Calculated properties

formula	space group	theory	remark	result
CsAuHgTe2	Cmme	r²SCAN+D3(BJ)	doubtful: it includes the strain energy of another functional's geometry	ΔH_f -0.55 eV atom⁻¹
ScPtNiIn	I-4m2	optPBE-vdW	-	density of states within about 0.4 eV of the Fermi energy 0.613 states/eV per atom